Calculated properties

We ran DFT-r2SCAN on the (111) surface plane of tetragonal Ta3B2 (space group P4/mbm) and found that its E_surf is 3.47 J m-2.

When the (001) surface plane of monoclinic BaZnB2O5 (space group C2) is calculated with DFT-r2SCAN (remark: may be polar), the E_surf is 1.43 J m-2.

We ran DFT-r2SCAN on the (10-11) surface of nickeline (NiAs) (space group P63/mmc) (no spin) and found that its E_surf is 0.89 J m-2.

When the (001) surface plane of monoclinic Ag2Al2SeS3 (space group C2) is calculated with DFT-r2SCAN, the E_surf is 0.48 J m-2.

When the (11-21) surface plane of WC-type VN is calculated with DFT-r2SCAN, the E_surf is 3.62 J m-2.

We ran DFT-r2SCAN on the (01-13) surface plane of trigonal Y3Zr2N4 (space group P-3m1) and found that its E_surf is 1.23 J m-2.

When the (20-1) surface plane of monoclinic Ca2RuSi2 (space group C2/m) is calculated with DFT-r2SCAN, the E_surf is 0.62 J m-2.

We ran DFT-r2SCAN on the (221) surface plane of L12 FePd3 (space group Pm-3m) and found that its E_surf is 1.80 J m-2.

When the (110) surface plane of cubic Zr4Os2N (space group Fd-3m) is calculated with DFT-r2SCAN, the E_surf is 2.25 J m-2.

When the (01-12) surface plane of rhombohedral NiPtO2 (space group R-3m) is calculated with DFT-r2SCAN, the E_surf is 1.04 J m-2.

When the (101) surface plane of tetragonal Cr2GeO6 (space group P42/mnm) is calculated with DFT-r2SCAN, the E_surf is 1.29 J m-2.

When the (010) surface plane of monoclinic In3SiCN3 (space group Pm) is calculated with DFT-r2SCAN (remark: may be polar), the E_surf is 1.62 J m-2.